At the PBEsol+D3(BJ) level, ordered Cd<sub>0.4</sub>Zn<sub>0.6</sub>S (11-20) in R3m, #160 (5.9 Å thick film) shows an ionization potential of 6.16 eV.
At the r²SCAN level, the (111) surface plane of vacancy-ordered double perovskite rubidium hexabromostannate(IV) in Fm-3m, #225 (6.1 Å thick film) shows a surface energy per unit area of 0.07 J/m2.